Calculated properties

r2SCAN run on orthorhombic C2Zr3(013) slab (Fddd) finished: surface energy per unit area = 1.87 J/m^2
r2SCAN run on monoclinic Gd2HgO4(100) slab (C2/m) finished: surface energy per unit area = 0.63 J/m^2
r2SCAN+rVV10 run on tetragonal Cu2HfRh (I4/mmm) finished: calculated VBM–CBM gap = 0.00 eV
r2SCAN+U run on orthorhombic F3FeRb (Cmmm) finished: modulus of elasticity in shear = 22 GPa, modulus of elasticity in tension = 61 GPa
r2SCAN run on orthorhombic BCoNi2 (Pnma) finished: E_form = -0.16 eV/atom
r2SCAN with spin-orbit coupling, ΔSCF run on trigonal GaLaO6Te (P-31c), ion: Bi3+ finished: Stokes shift ΔS for Bi³⁺ ions = 0.09 eV
PBEsol run on rhombohedral CN3Sc8 (R-3m), compare: mixture finished: volume V from the PBE functional revised for solids (PBEsol) = 15.90 Å³ per atom, E_f (PBEsol) = -1.182 eV/atom
r2SCAN run on hexagonal Rh2Sn3(20-21) slab (P63/mmc) finished: surface energy per unit area = 1.10 J/m^2
r2SCAN run on cubic Al2CMo3(110) slab (P4132) finished: r²SCAN ΔE_ads(O) = -1.60 eV, r²SCAN ΔE_ads(N) = -1.34 eV, r²SCAN adsorption energy difference ΔE_N* − ΔE_O* = 0.257 eV
the study of a defect (r2SCAN, against HSE06's band edges) run on rhombohedral Al2CO (R-3m), As_O finished: defect formation energy at mid-gap under the most favorable growth conditions = 2.45 eV, defect formation energy E_f (most stable site, EF at mid-gap, growth conditions favoring the defect) = 2.45 eV
r2SCAN+D4 run on rhombohedral NbSeTe (R3m) (remark: the magnetic order is undecided) finished: maximum on-site magnetic moment = 0.52 μ_B, μ0M = 0.13 T, Fermi-level spin polarization magnitude = 65 %, FM stabilisation energy against the most favourable competing order = 1 meV per magnetic atom
r2SCAN+rVV10 run on tetragonal As5La9O5 (P4/n) finished: modulus of elasticity in shear = 31 GPa, modulus of elasticity in tension = 82 GPa